Computed values

Calculations on Ti on Ga's site in zinc-blende GaAs (F-43m) (charge -1, spin 1, about Td symmetry, nucleus: Ti with 4 As at 2.54 Å, part of the defect and with the most spin) with hybrid DFT (HSE06) yield an atomic spin population (Voronoi partitioning) of 1.729 electrons, a s-orbital spin population in the atom's PAW sphere of 0.015 electrons, a site-projected net spin of p character (PAW sphere) of 0.012 electrons and a d-projected spin magnetization within the atom's PAW sphere of 1.436 electrons. Calculations on an ordered monolayer of the thiol C7H8S (R-SH → RS* + ½ H2, R = benzyl) on clean aluminum (111) surface (surface density 4.15 molecules per nm², 2 in each cell) with optB88-vdW on rev-vdW-DF2 geometries (remark: this kind of calculation missed its lab check; such changes were mostly too negative; noisy by about 0.05 eV; a thicker slab binds a little more weakly) yield a change in work function after coating (Δφ) of -0.70 eV.